Simulation summary

According to DFT-r2SCAN, trigonal NaLiZnTe2 (sodium lithium zinc telluride) (P3m1) has a static permittivity of 11.4. At the DFT-r2SCAN level, hexagonal W-Re-Pt compound WRe6Pt (P-6m2) shows a density of 20.92 g/cm³, a cohesive energy of 7.38 eV/atom and a states at Fermi level of 0.709 per eV per atom. According to AMSET without the carriers' screening of phonons (r2SCAN's bands fitted to HSE06's, with spin-orbit coupling), Ag2CdGeTe4 (Pc) has a mobility of holes at 900 K by AMSET of 24 cm²/(V s), a peak power factor with holes at 900 K by AMSET of 16.4 μW/(cm K²), a Seebeck coefficient with 10¹⁹ holes per cm³ at 900 K by AMSET of 410 μV/K, a peak figure of merit with holes at 900 K for an assumed lattice of 0.95, a mobility of holes at 900 K by AMSET along the second-best axis of 23 cm²/(V s) and a rate at which polar phonons scatter holes in the pure crystal at 900 K of 94.2 per ps. At the DFT-r2SCAN level, the (100) surface of sulvanite-type Cu3TaS4 (P-43m) shows a surface energy of 0.49 J/m2.